First-principles data

Si(100)-(2×1) passivated with one Cl per dimer atom (two per dimer), etch step (*Ge)(*Si)(*SiCl)SiCl → the surface without it + SiCl2(g) (SiCl2 leaving, with its neighbour's Cl; Ge in place of one of the site's Si neighbours), periodic surface cell, 1.18 nm² in area | transition-state theory on rev-vdW-DF2//r2SCAN+rVV10 (remark: r2SCAN+rVV10 missed its lab check on barriers; for the first to leave a perfect terrace; the products lie above the transition state) | base-10 logarithm of the rate constant over the barrier, in s⁻¹, at 25 °C: -55.7 | base-10 logarithm of the rate constant over the barrier, in s⁻¹, at 250 °C: -25.4 | base-10 logarithm of the rate constant over the barrier, in s⁻¹, at 600 °C: -9.2
SiO2(101) surface (α-cristobalite) bearing 4.9 OH/nm² as single silanols, reaction O-H* + Y(MeCp)3 → O-Y(MeCp)2* + MeCpH (first ligand exchange), slab model with a 1.63 nm² lateral cell | transition-state theory on rev-vdW-DF2//r2SCAN+rVV10 (remark: r2SCAN+rVV10 missed its lab check on barriers) | log10 k (s⁻¹) for barrier crossing from the adsorbed state, 100 °C: 7.9 | log10 k (s⁻¹) for barrier crossing from the adsorbed state, 200 °C: 8.9 | log10 k (s⁻¹) for barrier crossing from the adsorbed state, 300 °C: 9.5 | log10 k (s⁻¹) for barrier crossing from the adsorbed state, 400 °C: 10.0
Si0.5Ge0.5(100)-(2×1), with one H on each dimer atom, etch step (*GeH)(*Si)2SiF + HF(g) + H2O(g) → (*GeH)(*Si)SiF2 + *SiH + H2O(g) (HF breaking the Si-Si back bond, with H2O as the proton's relay), at the Si that starts bonded to F at 1.62, Si at 2.35, Si at 2.36 and Ge at 2.46 Å, whose 2.36 Å bond breaks, 1.22 nm² cell | transition-state theory on RPBE//r2SCAN+rVV10 (remark: r2SCAN+rVV10 missed its lab check on barriers; one random arrangement of the alloy) | log₁₀ of the surface reaction rate constant k (s⁻¹) from the adsorbed state at 25 °C: -13.6 | log₁₀ of the surface reaction rate constant k (s⁻¹) from the adsorbed state at 250 °C: -3.1
NH2/NH-terminated β-Si3N4(0001) (6.0 NH2 nm⁻², 6.0 NH nm⁻²), reaction N-Hf(NEtMe)3* + NH3 + NH3 → N-Hf(NH2)(NEtMe)2* + HNEtMe + NH3 (co-reactant's ligand exchange; following N-H* + Hf(NEtMe)4 → N-Hf(NEtMe)3* + HNEtMe; the grafted Hf is bonded to one NH and one NH2 of the surface), slab model with a 1.50 nm² lateral cell | transition-state theory on HSE06-D3(BJ)//r2SCAN+rVV10 (remark: r2SCAN+rVV10 missed its lab check on barriers; the products lie above the transition state) | log10 k (s⁻¹) for barrier crossing from the adsorbed state, 100 °C: 1.0 | log10 k (s⁻¹) for barrier crossing from the adsorbed state, 200 °C: 3.3 | log10 k (s⁻¹) for barrier crossing from the adsorbed state, 300 °C: 4.7 | log10 k (s⁻¹) for barrier crossing from the adsorbed state, 400 °C: 5.8